{"formula": "monoclinic SrPb2SnTe3S", "sg": "Pm", "case": "uniaxially strained by +2% along [100]", "xc": "DFT (PBEsol)", "remark": "doubtful", "me* [m_0]": 0.21}
{"formula": "Hf6RuTeSe", "sg": "P-6", "xc": "r2SCAN-L", "mean atomic volume [Å³/atom]": 20.1}